{"compound": "In4Al2P3As3", "space_group": "P3m1", "system": "Pb substituting for Al (site 1 of 2), 1 in 8", "method": "MGGAC", "remark": "doubtful: the moment doesn't fit the electron count, so bands are partly filled on this k-mesh", "total spin magnetic moment of the cell [Bohr magnetons]": 0.711, "largest local magnetic moment (spin contribution) [Bohr magnetons]": 0.082}
{"compound": "YScInN₃ (010) surface", "space_group": "Pmmn", "system": "7.1 Å film", "method": "HSE06", "average nearest-neighbor distance [Å]": 2.284, "film thickness measured between the outermost atomic centers [Å]": 4.784, "minimum nearest-neighbour distance [Å]": 2.165}